Computed values

Rb3K3Cd6As4P2 [C2/m]
functional: HLE17
hole effective mass (harmonic mean over directions): 0.082 mₑ

Ba2CN2Br2 [C2/m]
functional: r²SCAN
remark: doubtful
hole effective mass (harmonic mean over directions): 2.534 mₑ

Rb2Ga2As2O [C2/m]
functional: HSE
remark: doubtful
hole effective mass (harmonic mean over directions): 0.403 mₑ

WMoTe4 [Cmm2], sheet, 3 layers
functional: MS1
hole effective mass (harmonic mean over directions): 0.476 mₑ

Hf2Ni2AlAs [I-42d]
functional: r²SCAN
hole effective mass (harmonic mean over directions): 0.618 mₑ
Voigt–Reuss–Hill shear modulus: 85.30 GPa
VRH Young's modulus: 214.2 GPa
single-crystal elastic constant C11: 263.1 GPa
single-crystal elastic constant C12: 88.33 GPa
single-crystal elastic constant C13: 89.00 GPa

Ga2MnWO8 [Cmmm]
functional: HSE
hole effective mass (harmonic mean over directions): 1.726 mₑ
maximum site-projected spin moment: 2.739 Bohr magnetons

In2Al3PAs4 [Cm]
functional: TM
hole effective mass (harmonic mean over directions): 0.378 mₑ

Ga4TeSeS2 [Pm]
functional: r2SCAN+D3(BJ)-ATM
hole effective mass (harmonic mean over directions): 0.428 mₑ

CdMg4O5 [I-4]
functional: N12
remark: doubtful
hole effective mass (harmonic mean over directions): 3.802 mₑ

InGa3Se4Te4 [P1]
functional: HSEsol
hole effective mass (harmonic mean over directions): 0.394 mₑ

Li3AsSSe3 [Cm]
functional: r²SCAN
remark: doubtful: the cell isn't fully relaxed
hole effective mass (harmonic mean over directions): 1.150 mₑ

Se3S5 [P1]
functional: PBEsol+D3
remark: doubtful
hole effective mass (harmonic mean over directions): 0.905 mₑ

CaAgF3 [R3c]
functional: r²SCAN
remark: doubtful
hole effective mass (harmonic mean over directions): 7.191 mₑ

rock-salt barium oxide [Fm-3m]
functional: vdW-DF-C09
hole effective mass (harmonic mean over directions): 0.967 mₑ

CdI2-type SiS2 [P-3m1], sheet, 3 layers
functional: HSE06+D3
remark: doubtful: two programs disagree under rVV10
hole effective mass (harmonic mean over directions): 0.316 mₑ

Sn2InSbSe5 [Cmc21]
functional: r2SCAN+rVV10
remark: doubtful
hole effective mass (harmonic mean over directions): 0.415 mₑ

C3NH5Br [P-1], two-dimensional crystal, 1-layer
functional: HSE06+D3
remark: doubtful: two programs disagree under rVV10
hole effective mass (harmonic mean over directions): 2.990 mₑ

Mg2CdSe2Te [Cmc21]
functional: GGA-PBEsol
hole effective mass (harmonic mean over directions): 0.422 mₑ
Voigt–Reuss–Hill shear modulus: 13.73 GPa
VRH Young's modulus: 37.39 GPa
Hill-averaged Poisson ratio: 0.362
v_L (polycrystal): 3.847 km s⁻¹

MgLaNS [Pmc21]
functional: r²SCAN
hole effective mass (harmonic mean over directions): 1.454 mₑ

Mg4Cd3Hg3S2Se8 [Pm]
functional: GGA-PBEsol
hole effective mass (harmonic mean over directions): 0.180 mₑ
largest normal-mode wavenumber at the simulation cell's Brillouin-zone center: 313.8 cm^-1
median of the energy distribution of optical transitions: 4.552 eV
mixing enthalpy with respect to R3m Mg2Cd3SSe4 and R3m Mg2Hg3SSe4: 1.499 meV atom⁻¹

TiSnS4 [Imma]
functional: r²SCAN
remark: doubtful
hole effective mass (harmonic mean over directions): 0.310 mₑ

NaLiBe2As2 [P-3m1]
functional: r²SCAN
hole effective mass (harmonic mean over directions): 0.358 mₑ

Cs5F4Cl [C2/m]
functional: GGA-PBEsol
remark: doubtful
hole effective mass (harmonic mean over directions): 4.900 mₑ

Ba2CaS3 [Immm]
functional: SCAN
hole effective mass (harmonic mean over directions): 0.615 mₑ